[a collision-limit estimate on ωB97M(2)//PBE0-D3(BJ)] the gas-phase reaction [Sc(SMe)3]2 → 2 Sc(SMe)3 (remark: not checked against measurements): log10 of an upper bound on the high-pressure rate constant in s⁻¹ at 200 °C = -9.3, log10 of an upper bound on the high-pressure rate constant in s⁻¹ at 300 °C = -3.9, log10 of an upper bound on the high-pressure rate constant in s⁻¹ at 400 °C = -0.2
[a collision-limit estimate on ωB97M-V//PBE0-D3(BJ)] gas-phase reaction TiCl3(Me-amd) → TiCl3 + Me-amd, Me-amd: N,N'-dimethylacetamidinato (remark: not checked against measurements; unsure, as CCSD(T) disagrees): log10 of an upper bound on the high-pressure rate constant in s⁻¹ at 200 °C = -16.5, log10 of an upper bound on the high-pressure rate constant in s⁻¹ at 300 °C = -10.3, log10 of an upper bound on the high-pressure rate constant in s⁻¹ at 400 °C = -6.0
[a collision-limit estimate on ωB97M-V//PBE0-D3(BJ)] the gas-phase reaction IrCp(CO)(PMe3) → IrCp(CO) + PMe3 (remark: not checked against measurements; a ground state's spin is unsure): log10 of an upper bound on the high-pressure rate constant in s⁻¹ at 200 °C = -13.3, log10 of an upper bound on the high-pressure rate constant in s⁻¹ at 300 °C = -7.6, log10 of an upper bound on the high-pressure rate constant in s⁻¹ at 400 °C = -3.6
[a collision-limit estimate on r²SCAN-D4//PBE0-D3(BJ)] gas-phase reaction W(CO)5(N2) → W(CO)5 + N2 (remark: not checked against measurements): log10 of an upper bound on the high-pressure rate constant in s⁻¹ at 200 °C = 5.6, log10 of an upper bound on the high-pressure rate constant in s⁻¹ at 300 °C = 7.7, log10 of an upper bound on the high-pressure rate constant in s⁻¹ at 400 °C = 9.1
[a collision-limit estimate on ωB97M-V//PBE0-D3(BJ)] gas-phase reaction SnH2(AsH3) → SnH2 + AsH3 (remark: not checked against measurements): log10 of an upper bound on the high-pressure rate constant in s⁻¹ at 200 °C = 10.8, log10 of an upper bound on the high-pressure rate constant in s⁻¹ at 300 °C = 11.7, log10 of an upper bound on the high-pressure rate constant in s⁻¹ at 400 °C = 12.3
[a collision-limit estimate on PBE0-D3(BJ)] the gas-phase reaction TeMe(NiPr2) → TeMe + NiPr2 (remark: not checked against measurements; spin-orbit coupling is treated only roughly): log10 of an upper bound on the high-pressure rate constant in s⁻¹ at 200 °C = 1.5, log10 of an upper bound on the high-pressure rate constant in s⁻¹ at 300 °C = 4.6, log10 of an upper bound on the high-pressure rate constant in s⁻¹ at 400 °C = 6.8
[a collision-limit estimate on ωB97M-V//PBE0-D3(BJ)] the gas-phase reaction In(mmp)3 → In(mmp)2 + mmp, mmp: 1-methoxy-2-methyl-2-propoxo (remark: not checked against measurements): log10 of an upper bound on the high-pressure rate constant in s⁻¹ at 200 °C = -18.9, log10 of an upper bound on the high-pressure rate constant in s⁻¹ at 300 °C = -11.7, log10 of an upper bound on the high-pressure rate constant in s⁻¹ at 400 °C = -6.8
[a collision-limit estimate on ωB97M(2)//PBE0-D3(BJ)] gas-phase reaction GaH2(NH2) → GaH2 + NH2 (remark: not checked against measurements): log10 of an upper bound on the high-pressure rate constant in s⁻¹ at 200 °C = -26.0, log10 of an upper bound on the high-pressure rate constant in s⁻¹ at 300 °C = -18.3, log10 of an upper bound on the high-pressure rate constant in s⁻¹ at 400 °C = -13.0